formula	space group	case	functional	net moment [μB/atom]
VTiO<sub>4</sub>	P-42<sub>1</sub>m, #113	superlattice, 2/2 stacking	PBE+U	0.17
NiCoFe<sub>2</sub>B<sub>4</sub>	Pmm2, #25	superlattice, 1/1 stacking	WC	0.15